{"formula": "YbGa2Al2", "sg": "I4/mmm", "case": "(100) facet, thickness t = 6.2 Å", "xc": "rVV10", "work function Φ [eV]": 4.37}
{"formula": "Zn6SSe2Te3", "sg": "Cm", "case": "neutral Zn interstitial, 24-atom cell, from the pure elements", "xc": "PBEsol+D3", "remark": "doubtful: it includes the strain energy of another functional's geometry", "E_form [eV]": 1.72}
{"formula": "Mo4CoGaS8", "sg": "F-43m", "xc": "PBEsol+DMFT", "highest long-lived on-site d-electron moment in the paramagnetic (PM) phase [μ_B]": 1.311, "largest instantaneous d-electron local moment [μ_B]": 1.721}
{"formula": "ZrIrAs", "sg": "Imm2", "case": "(100) facet, thickness t = 8.3 Å", "xc": "PBEsol", "E_surf [J/m^2]": 1.91}
{"formula": "MgNiSi", "sg": "P4/nmm", "case": "(100) facet, thickness t = 3.8 Å", "xc": "r²SCAN", "E_surf [J/m^2]": 1.34}
{"formula": "K3NaH4S4", "sg": "P1", "xc": "GW (G0W0@HSE06)", "median ħω of optical transitions [eV]": 11.06}
{"formula": "BaCaZn2Ge2", "sg": "P-3m1", "case": "(11-20) facet, thickness t = 4.3 Å", "xc": "PBEsol", "average nearest-neighbor distance ⟨d_NN⟩ [Å]": 2.708, "height difference between the highest and lowest nuclei in the film [Å]": 3.603, "separation of the closest pair of atoms [Å]": 2.480}
{"formula": "BaZnIn3", "sg": "I4mm", "case": "(100) facet, thickness t = 9.4 Å", "xc": "r²SCAN", "average nearest-neighbor distance ⟨d_NN⟩ [Å]": 2.944, "height difference between the highest and lowest nuclei in the film [Å]": 7.502, "separation of the closest pair of atoms [Å]": 2.735}
{"formula": "La3GeN", "case": "(100) film, with a thickness of about 10 Å, orientation given in the ordered crystal's own axes", "xc": "LDA", "density of states N(E) averaged over approximately E_F ± 0.2 eV [states/eV per atom]": 0.814}
{"formula": "MgBi2O4", "sg": "C2/m", "case": "(010) surface, 8.4 Å film", "xc": "PBEsol", "E_vac − E_CBM [eV]": 3.11}
{"formula": "ordered Mg0.5Zn0.5S", "sg": "Pmc21", "xc": "mBEEF", "remark": "doubtful: it includes the strain energy of another functional's geometry", "heat of formation [eV atom⁻¹]": -1.26}
{"formula": "Mg3ZnSn2O8", "sg": "Imm2", "case": "neutral Zn-on-Sn antisite, 28-atom cell, from the pure elements", "xc": "r2SCAN+D3(BJ)-ATM", "E_form [eV]": 4.65}
{"formula": "Fe2Co2PtNi", "sg": "P-3m1", "case": "(10-10) surface, 10.5 Å film", "xc": "BEEF-vdW", "remark": "doubtful: it includes the strain energy of another functional's geometry", "E_surf [J/m^2]": 2.09}
{"formula": "Ca2SnGeSe4", "sg": "P2/m", "case": "Li-on-Ge substitution, 1 of 4 replaced", "xc": "r²SCAN", "a [Å]": 7.210, "b-axis lattice constant [Å]": 4.149, "c [Å]": 7.260, "mean distance between the dopant and its 6 nearest neighbours [Å]": 2.940, "ΔV_atom/V_atom [%]": -1.207}
{"formula": "Pd2Ni2AsP", "sg": "P4mm", "xc": "PET-OMat-S (machine-learned potential)", "C11 [GPa]": 168.3, "C12 [GPa]": 125.4, "C13 [GPa]": 133.8, "C33 [GPa]": 248.8, "C44 [GPa]": 15.87}
{"formula": "HfWSi", "sg": "Pnma", "xc": "LAK", "density of states N(E) averaged over approximately E_F ± 0.4 eV [states/eV per atom]": 0.349}
{"formula": "magnesium chromate (MgCrO4)", "sg": "C2/m", "case": "P-on-O substitution (site 3 of 5), 1 of 32 replaced", "xc": "r²SCAN", "ΔE_sub [eV]": 4.01}
{"formula": "BaCaRh2Ge2", "sg": "P4mm", "case": "neutral Rh monovacancy, supercell size: 24 atoms", "xc": "optB88-vdW", "density of states N(E) averaged over approximately E_F ± 0.4 eV [states/eV per atom]": 0.612}
{"formula": "V2Pd5", "sg": "C2/c", "case": "(001) facet, thickness t = 3.5 Å", "xc": "PBEsol", "average nearest-neighbor distance ⟨d_NN⟩ [Å]": 2.449, "height difference between the highest and lowest nuclei in the film [Å]": 2.814, "separation of the closest pair of atoms [Å]": 2.355}
{"formula": "La3Ag3Zn8", "sg": "C2/m", "case": "neutral La monovacancy (site 2 of 2), supercell size: 28 atoms", "xc": "r2SCAN+SOC", "density of states N(E) averaged over approximately E_F ± 0.4 eV [states/eV per atom]": 0.536}
{"formula": "cubic Laves phase uranium dialuminide", "case": "Sc-on-U substitution, 1 of 8 replaced", "xc": "PBEsol", "a [Å]": 7.608, "mean distance between the dopant and its 16 nearest neighbours [Å]": 3.198, "ΔV_atom/V_atom [%]": -0.247}
{"formula": "Yb3Si5", "sg": "P31m", "case": "Ge-on-Si substitution (3-fold site), 1 of 15 replaced", "xc": "r²SCAN", "remark": "doubtful", "density of states N(E) averaged over approximately E_F ± 0.4 eV [states/eV per atom]": 4.053}
{"formula": "HfZrSn2S8", "sg": "I-4m2", "case": "(100) surface, 12.5 Å film", "xc": "LDA", "theoretical bandgap [eV]": 0.40}
{"formula": "Mg4Ta3MnN8", "sg": "R-3m", "xc": "HSEsol", "max. atomic spin moment m_s [μ_B]": 4.226}
{"formula": "AuAg8", "case": "(110) film, parent-cubic {100} orientation, thickness of about 12 Å, with replacement of the outermost silver by cadmium", "xc": "vdW-DF2", "work function Φ [eV]": 4.46}
{"formula": "RbCuFCl2", "sg": "I4/mcm", "case": "(100) surface, 3.6 Å film", "xc": "HSE06", "remark": "doubtful: the k-mesh, or the interpolation on it, may be too coarse", "density of states N(E) averaged over approximately E_F ± 0.2 eV [states/eV per atom]": 0.219}
{"formula": "Zr2SnPtSe8", "sg": "P3m1", "case": "neutral antisite Pt on the Zr sublattice (site 1 of 2), supercell size: 36 atoms", "xc": "r2SCAN+D3(BJ)", "mean outward NN displacement Δr around the defect [Å]": -0.126, "largest displacement of a host atom [Å]": 0.128}
{"formula": "ErAgTe2", "sg": "P-421m", "case": "(001) facet, thickness t = 9.4 Å", "xc": "PBEsol", "average nearest-neighbor distance ⟨d_NN⟩ [Å]": 2.880, "height difference between the highest and lowest nuclei in the film [Å]": 7.556, "separation of the closest pair of atoms [Å]": 2.841}
{"formula": "FeAl3Si2", "sg": "I4cm", "case": "neutral Fe monovacancy, supercell size: 24 atoms", "xc": "r²SCAN", "density of states N(E) averaged over approximately E_F ± 0.4 eV [states/eV per atom]": 0.316}
{"formula": "ordered Nb2Se0.25S0.75", "sg": "I4mm", "xc": "GFN1-xTB (tight binding)", "remark": "doubtful: it relaxed to a cell whose proportions differ from the given one's by over 8%", "density of states N(E) averaged over approximately E_F ± 0.4 eV [states/eV per atom]": 1.696, "enthalpy of mixing ΔH_mix from the P4/nmm end members Nb2Se and Nb2S [meV atom⁻¹]": -1.538}
{"formula": "1T-titanium ditelluride", "case": "sheet, 3 ML", "xc": "r2SCAN+rVV10", "density of states N(E) averaged over approximately E_F ± 0.2 eV [states/eV per atom]": 0.405}
{"formula": "SrAuP", "sg": "P213", "case": "Y-on-Sr substitution, 1 of 8 replaced", "xc": "HSE06", "theoretical largest energy gap near the Fermi level [eV]": 1.011, "theoretical energy gap between occupied and unoccupied states [eV]": 0.000}